First-principles data

1. α-sodium aluminum hydride, Al_Na (q = 0) defect, 60-atom cell, μi = μi(pure element): HSE06 (remark: doubtful: it includes the strain energy of another functional's geometry) E_f 3.02 eV